[r²SCAN] Zr4Ti3N7 (space group P-1), Bi substituting for Ti (site 2 of 2), 1 in 6: electronic DOS in a window of about ±0.4 eV centered on the Fermi energy = 0.360 states/eV per atom
[r²SCAN] Al6 Au3 Co1 (space group P3m1, No. 156), neutral cobalt-on-gold antisite defect (next to 7 Al), 40-site supercell: electronic DOS in a window of about ±0.4 eV centered on the Fermi energy = 0.214 states/eV per atom
[r2SCAN+SOC] Au1 La2 Si2 Zn1 (space group P-6m2, No. 187): electronic DOS in a window of about ±0.4 eV centered on the Fermi energy = 0.610 states/eV per atom
[vdW-DF2] Cu1 Ga2 Pd3 (space group P4/mmm, No. 123): electronic DOS in a window of about ±0.4 eV centered on the Fermi energy = 0.365 states/eV per atom
[LDA] Cu1 In1 Sn1 (space group R-3m, No. 166), neutral copper vacancy, 24-site supercell: electronic DOS in a window of about ±0.4 eV centered on the Fermi energy = 0.403 states/eV per atom
[TPSS] RuRh2Al3 (space group P4/mmm), neutral Rh-on-Ru antisite, 24-atom cell: electronic DOS in a window of about ±0.4 eV centered on the Fermi energy = 0.233 states/eV per atom
[HISS] Ca1 Y3 (space group P-6m2, No. 187): electronic DOS in a window of about ±0.4 eV centered on the Fermi energy = 1.298 states/eV per atom
[r²SCAN] Si2 Sn3 (space group Imma, No. 74): electronic DOS in a window of about ±0.4 eV centered on the Fermi energy = 0.086 states/eV per atom, Hill-averaged shear modulus GH = 35.25 GPa, Hill Young's modulus EH = 87.80 GPa, νH = 0.245, Vickers hardness predicted by an empirical model = 5.323 GPa, polycrystalline longitudinal sound velocity = 4.667 km/s
[LDA] CoSn2 (space group I4/mcm), Sb substituting for Sn, 25% Sb: electronic DOS in a window of about ±0.4 eV centered on the Fermi energy = 0.522 states/eV per atom
[PBEsol] Pt2 Si3 (space group P63/mmc, No. 194), gold incorporated on the platinum sublattice, 1 out of 16: electronic DOS in a window of about ±0.4 eV centered on the Fermi energy = 0.295 states/eV per atom
[r2SCAN+rVV10] Cu1 Fe3 Sc2 (space group P63/mmc, No. 194): electronic DOS in a window of about ±0.4 eV centered on the Fermi energy = 0.812 states/eV per atom, degree of spin polarisation around EF = -46.38 %, maximum atom-resolved spin moment = 2.587 Bohr magnetons
[HSE06] C3 Hf2 Zr2 (space group P-1, No. 2), oxygen incorporated on the carbon sublattice (next to 3 Hf and 3 Zr), 1 out of 12: electronic DOS in a window of about ±0.4 eV centered on the Fermi energy = 0.282 states/eV per atom